Task: estimate the r²SCAN result for Mg on Bi's site in Aurivillius-phase SrBi2Ta2O9 in Cmc21 (remark: this charge state isn't settled).
Answer: closest magnesium–oxygen distance, charge state +3 1.96 Å and off-centre displacement of the Mg atom at charge +3 0.50 Å